First-principles data

formula  space group  case  functional  result
AgBa₃N  Pm3̄m  -  PBEsol  theoretical density 5.44 g/cm3; signed distance to the hull of all other phases (positive above) 134 meV/atom; DOS(EF) 0.89 per eV per atom
GdCu5In  R-3m  (0001) surface  r²SCAN  adsorption energy E_ads of H at the r2SCAN level -0.61 eV; r2SCAN Ead(CO) -1.69 eV; E_ads(H) − E_ads(CO) (r²SCAN) 1.08 eV